{"compound": "hexagonal CoZrC", "space_group": "P6̄2m", "system": "(101̄0) surface, 5.1 Å film", "method": "HSE12s", "remark": "doubtful", "spin polarization P close to the Fermi level [%]": 78.44}
{"compound": "Ba2PtSi", "space_group": "Amm2", "system": "(010) surface, 7.5 Å film", "method": "HSE", "electron work function [eV]": 3.02}